{"compound": "a rearranged form of amorphous SiO2 with OH, after replacing 2.8 OH per nm² by Cl", "system": "1.45 nm² cell", "method": "HSE06//r²SCAN+rVV10", "remark": "a rebuilt layer, which a real surface needn't reach; one patch of a glass that a learned potential made", "Ev of the slab's upper half relative to E_vac [eV]": -9.14, "LUMO level of the upper half of the slab relative to vacuum [eV]": -2.10}
{"compound": "tetragonal P42/nmc Hf0.5Zr0.5O2 co-doped with V on 12.5% of cation sites and N on 6.25% of anion sites", "system": "no applied stress, one SQS realization with cell contents Hf14Zr14V4O60N4", "method": "r²SCAN", "remark": "the same calculation in r2SCAN+rVV10 missed its lab check; the tetragonal cell is distorted, and is tetragonal only on average", "mean static relative permittivity at constant strain": 37.8, "lowest principal static dielectric constant at constant strain": 20.4, "intermediate principal value of the clamped static dielectric tensor": 41.6, "largest principal static εr at constant strain": 51.4}
{"compound": "clean Ru(0001)", "system": "ordered monolayer of the thiol C12H26S (R-SH → RS* + ½ H2, R = dodecyl)", "method": "r²SCAN+rVV10 on rev-vdW-DF2 geometries", "remark": "this kind of calculation missed its lab check", "coverage Γ of lowest E per molecule (tested at 3.97, 4.54 and 5.29) [molecules/nm²]": 4.54}
{"compound": "B-Ta2O5", "space_group": "C2/c", "system": "Hf on Ta's site", "method": "r²SCAN with HSE06 band edges + a polaron self-interaction correction", "remark": "spin-orbit coupling matters here, and is left out; less sure for a partly filled d or f shell; a charge may not be stable; the host's gap is unsure; this method missed its lab check", "trap level Et − Ev (-/0) [eV]": 0.87, "trap depth Ec − Et (-/0) [eV]": 3.87}
{"compound": "antipolar orthorhombic Pbca ZrO2 with 3.12% uncompensated O vacancies on the O sites", "system": "variable-cell relaxation to zero stress, Zr32O62 supercell", "method": "r²SCAN+rVV10", "remark": "not checked against measurements", "relative energy with respect to the ferroelectric Pca2_1 phase [meV per formula unit]": -16.1}
{"compound": "alpha-Al2O3", "system": "Rh_i, net magnetization 1 μB (q = 0), 0 μB (q = -1)", "method": "HISS", "remark": "such values missed their lab check", "Franck–Condon relaxation energy in charge state 0 after a vertical transition from charge state -1 [eV]": 2.18, "Franck–Condon relaxation energy in charge state -1 after a vertical transition from charge state 0 [eV]": 1.94}
{"compound": "amorphous In-Ga oxide (In:Ga = 1:1)", "system": "O atom (neighbours Ga at 2.02 Å (which has 5 O), In at 2.17 Å (5 O), In at 2.19 Å (6 O), Ga at 2.27 Å (4 O); 2.37 Å from the defect) at an O vacancy (charge 0; the missing O was bonded to 3 In and 1 Ga; nearest metals Ga at 1.8 Å, In at 1.8 Å, In at 2.2 Å, In at 2.5 Å and Ga at 3.3 Å), 1 eV broadening, energy scale calibrated to ZnO's measured peak", "method": "r²SCAN with half a core hole", "remark": "such values missed their lab check; a learned potential made the glass", "leading-edge position of the O K-edge XAS at σ_abs = 0.25 Mb [eV]": 530.80, "absorption-weighted mean photon energy ⟨E⟩ at the O K edge from 528 to 548 eV [eV]": 538.25, "location of the 1st of 2 maxima in the O K-edge absorption cross-section [eV]": 534.3, "O K-edge NEXAFS peak energy (2nd peak out of 2) [eV]": 538.2}
{"compound": "unsupported (0001) nanosheet of 2 cation layers taken from the wurtzite polymorph of AlN (P6_3mc)", "system": "2×2 cell, with 3 × (OH⁻ added on the positive face and H⁺ added on the negative face) per 33 Å² cell, faces named by its polarization as cut", "method": "r²SCAN+rVV10", "remark": "not checked against measurements; the film left that phase as it relaxed, and what it became depends on the search; the phase may yet survive in DFT", "mean metal–ligand bond distance ⟨d⟩ in metal layer 1 numbered from the positive polar face [Å]": 1.935, "mean metal–ligand bond distance ⟨d⟩ in metal layer 2 numbered from the positive polar face [Å]": 1.864}
{"compound": "gas-phase dissociative electron attachment e⁻ + TiF(NMe2) → TiF + NMe2⁻", "method": "ωB97M-V//ωB97X-D3(BJ)", "remark": "not checked against measurements", "thermochemical onset at 0 K [eV]": 2.98}
{"compound": "clean surface of InGaZnO4 in the amorphous phase", "system": "C atom (in C2H5; bonded to 2 H and C, and to Ga of the surface) of reacted AlEt3 (split into C4H10Al (on O) and C2H5 (on Ga)), adsorbate coverage of 0.86 per nm²", "method": "HSE06 ΔSCF on r²SCAN+rVV10 geometries", "remark": "its lab check passed, but had no case like this; one small patch, and a learned potential made the glass; other products may be lower", "binding energy Eb of the carbon 1s level with respect to the vacuum level of the surface without adsorbates (calibrated to one measured line) [eV]": 289.79}
{"compound": "Si(111), with one H on each top Si atom", "system": "reaction Si-H* + MgCp2 → Si-Mg(C5H5)* + CpH (ligand exchange on a hydrogen-ended surface), 1.15 nm² cell", "method": "HSE06-D3(BJ)//r²SCAN+rVV10", "remark": "its k-points omit Γ, so the gap may be too wide", "E_LUMO − E_vac of the slab after reaction, with any gaseous byproduct removed [eV]": -3.14}
{"compound": "chlorinated monoclinic HfO2(-111), with 2.3 terminal Cl and 6.9 bridging Cl per nm²", "system": "one impact of a neutral 25 eV Ar atom, incident along the normal, aimed at a point 0.1 Å from the highest Hf atom, on a line that passes 0.10 Å from Hf at the top and 1.27 Å from O 1.5 Å below the top, slab at 0 K, depths below the host's highest atom, negative above it", "method": "r²SCAN molecular dynamics", "remark": "one trajectory, not a mean", "lattice kinetic energy of the slab at time 1.2 fs [eV]": 0.00, "lattice kinetic energy of the slab at time 7.1 fs [eV]": 0.00, "lattice kinetic energy of the slab at time 13 fs [eV]": 0.01, "lattice kinetic energy of the slab at time 19.1 fs [eV]": 0.11, "lattice kinetic energy of the slab at time 25.6 fs [eV]": 0.90, "lattice kinetic energy of the slab at time 35.2 fs [eV]": 5.32}
{"compound": "the first intermediate in the aqueous cleavage of the Ge-Sn bond of Ge(OH)3-SnH3 (a cluster model of GeSn) by water", "system": "3 further explicit waters, in pure water, associative path; at this point: adduct", "method": "B3LYP-D4/C-PCM", "length of the Ge–Sn bond to the leaving group [Å]": 2.633}
{"compound": "pseudomorphic Ti film on the bare MgO(100) surface", "system": "1 atomic layer", "method": "r²SCAN+rVV10", "work function, φ [eV]": 3.93, "d_min(first layer–O_sub) [Å]": 2.15, "magnitude of the Hirshfeld spin population N↑ − N↓ per atom in the top layer [μB]": 1.91, "surface-layer d-band centre with respect to the Fermi level [eV]": 1.05}
{"compound": "gas-phase reaction CuCl(N2) → CuCl + N2", "method": "ωB97M-V//PBE0-D3(BJ)", "remark": "this method missed its lab check; unsure, as CCSD(T) disagrees", "DH_298 (bond dissociation enthalpy) [kJ mol⁻¹]": 89.5, "Gibbs free energy change of the reaction at 298 K and 1 bar [kJ mol⁻¹]": 49, "Gibbs free energy change of the reaction at 500 K and 1 bar [kJ mol⁻¹]": 21, "Gibbs free energy change of the reaction at 700 K and 1 bar [kJ mol⁻¹]": -7}
{"compound": "one Bi atom on free-standing graphene with a four-atom hole (one C and its three neighbours) whose 6 rim atoms each carry one H", "method": "r²SCAN+rVV10", "remark": "not checked against measurements", "trans-sheet penetration energy barrier measured from the as-landed position [eV]": 1.32, "penetration barrier through the sheet from the most stable site [eV]": 1.42}
{"compound": "wurtzite ZnO", "space_group": "P63mc", "system": "vacancy of O next to a vacancy of O, net spin 1 μB at charge +1 and 0 μB at charge 0", "method": "DD-r²SCAN", "remark": "one charge is never the lowest (negative U); the pair isn't bound at some charges; such values missed their lab check", "PL FWHM (0 K, hole capture, initial charge 0) [eV]": 0.36}
{"compound": "gas-phase SnF2(NH2)⁺ production via e⁻ + SnF2(NH2)2 → SnF2(NH2)⁺ + NH2 + 2e⁻", "method": "B2GP-PLYP-D3(BJ)//ωB97X-D3(BJ)", "remark": "not checked against measurements; a structure keeps a stray imaginary mode", "thermochemical onset at 0 K [eV]": 11.85}
{"compound": "the gas-phase ion-pair formation e⁻ + Al(nPr)Cl2 → AlCl2⁻ + nPr⁺ (rearranged) + e⁻", "method": "ωB97M-V//ωB97X-D3(BJ)", "remark": "not checked against measurements", "thermochemical onset at 0 K [eV]": 8.12}
{"compound": "Pca2₁ HfO2 with 6.25% Y on cation sites and compensating vacancies on 1.56% of O sites, dopants filling adjacent cation planes perpendicular to the b axis in turn", "system": "Hf30Y2O63 cell relaxed to zero stress, spatially uniform P reversal passing through the tetragonal configuration", "method": "r²SCAN+rVV10", "remark": "not checked against measurements", "activation barrier for ferroelectric switching [meV per formula unit]": 63.5, "ΔE(reversed − initial), same dopant site occupancy [meV per formula unit]": 8.1}
{"compound": "YIrSn", "space_group": "Pnma", "system": "r2SCAN-relaxed structure, b < a < c", "method": "r²SCAN with spin–orbit coupling", "specific Sharvin conductance, (001) plane [×10¹⁵ S/m²]": 0.221, "specific Sharvin conductance, (100) plane [×10¹⁵ S/m²]": 0.453, "specific Sharvin conductance, (010) plane [×10¹⁵ S/m²]": 0.418, "specific Sharvin conductance, (110) plane [×10¹⁵ S/m²]": 0.450, "specific Sharvin conductance, (101) plane [×10¹⁵ S/m²]": 0.400, "specific Sharvin conductance, (011) plane [×10¹⁵ S/m²]": 0.380}
{"compound": "a Ga dangling bond (backed by three N) with added H near the interface of SiO2 on GaN(1-100)", "system": "0.6 Å into the GaN from interface 1", "method": "r²SCAN", "remark": "one site in one model; a lower structure may be missing; not checked against measurements", "binding energy of H relative to a free H atom (positive if bound), charge state 0 before and after binding [eV]": 3.36, "Eb vs. free H atom (EF = Ec of GaN, > 0 if bound) [eV]": 3.36}
{"compound": "Al-terminated Al3Ta(110) surface with one Al atom at 1.1 Å depth replaced by Hf", "method": "RPBE on rescaled rev-vdW-DF2 geometries", "remark": "the same calculation in rev-vdW-DF2 missed its lab check on pure metals", "Hf-for-Al substitution energy vs. solid hafnium and aluminum [eV]": 0.63, "E_seg (vs. equivalent site 4.0 Å deep, negative when this site is preferred) [eV]": -0.02}
{"compound": "HfZrO4", "space_group": "Pc", "system": "Va_O, at an O site coordinated by 2 Hf and 2 Zr (mean distance 2.19 Å), magnetic moment 1 μB in charge state +1 and 0 μB in charge state 0, metastable configuration in charge state +1", "method": "DD-r²SCAN", "remark": "the host also self-traps holes; such values missed their lab check", "Eem^vert (h⁺ capture, initial q = 0) [eV]": 3.25, "vertical excitation energy from the VBM to the defect level, initial charge state +1 [eV]": 5.23}